crystal & space group & system & method & result \\
\hline
RuRhCoAl & P3m1 & neutral Al-on-Ru antisite, 36-atom cell & DFT (PBEsol) & DOS near EF (about ±0.4 eV) 0.924 states/eV per atom; electron spin polarization in an energy window around EF -19.62 %; max. atomic spin moment ms 1.720 μ_B \\
Hf2Ti2CrN4 & Cm & - & SevenNet-l3i5 (machine-learned potential) & Hill-averaged shear modulus GH 99.18 GPa; Hill Young's modulus EH 255.0 GPa; maximum zone-centre phonon frequency ω_max of the modelled cell 600.3 cm^-1; ΔE_mix vs. I4/m Ti4CrN4 and I4/m Hf4CrN4 22.92 meV/atom; Poisson's ratio from the Hill-averaged bulk and shear moduli 0.286; longitudinal wave velocity of the polycrystalline aggregate 6.027 km s⁻¹ \\